TASK predicts that Ca$_2$InPN$_4$ (space group P2$_1$) has a calculated offset of the lowest direct gap above the band gap from the TASK meta-GGA of 0.01 eV.
TASK predicts that Cd$_3$Se$_2$S (space group Cc) has a calculated offset of the lowest direct gap above the band gap from the TASK meta-GGA of 0.00 eV.
TASK predicts that Sb2Se2S (space group R-3m) has a calculated offset of the lowest direct gap above the band gap from the TASK meta-GGA of 0.00 eV.
TASK gives ordered Mg$_{0.25}$Hg$_{0.25}$Cd$_{0.5}$Se (space group I-42m) a calculated offset of the lowest direct gap above the band gap from the TASK meta-GGA of 0.00 eV.
TASK predicts that ZrSnO$_4$ (space group P2/c) has a calculated offset of the lowest direct gap above the band gap from the TASK meta-GGA of 0.19 eV.
TASK gives ordered Mg$_{0.5}$Zn$_{0.5}$S (space group Pna2$_1$) a calculated offset of the lowest direct gap above the band gap from the TASK meta-GGA of 0.00 eV.
TASK predicts that potassium beryllium phosphate (space group Pna2$_1$) has a calculated offset of the lowest direct gap above the band gap from the TASK meta-GGA of 0.00 eV.
TASK predicts that Na$_2$Zn$_2$Si$_2$O$_7$ (space group Ama2) has a calculated offset of the lowest direct gap above the band gap from the TASK meta-GGA of 0.32 eV.
TASK gives Tb2OSeF2 (space group P63/m) (remark: 4f levels left out) a calculated offset of the lowest direct gap above the band gap from the TASK meta-GGA of 0.00 eV.
TASK predicts that Rb$_2$Li$_2$GeO$_4$ (space group P-1) has a calculated offset of the lowest direct gap above the band gap from the TASK meta-GGA of 0.09 eV.
TASK predicts that tetragonal strontium tin oxide (space group I4/mcm) has a calculated offset of the lowest direct gap above the band gap from the TASK meta-GGA of 0.01 eV.
TASK gives Rb$_6$Si$_{10}$O$_{23}$ (space group Amm2) a calculated offset of the lowest direct gap above the band gap from the TASK meta-GGA of 0.07 eV.